Calculated properties

Q: What does SevenNet-l3i5 (machine-learned potential) give for a neutral Zrᵢ center in ZrPCl (P3m1) ((0001) biaxial strain ε = +0.8%, 27-atom cell, relative to the pure elements) (remark: doubtful: it includes the strain energy of another functional's geometry)?
A: The formation energy is -2.19 eV.

Task: estimate the PBEsol result for the (112̄0) facet of LuLaO₃ (P3m1) (d_slab = 5.6 Å).
Answer: E_surf 1.27 J m-2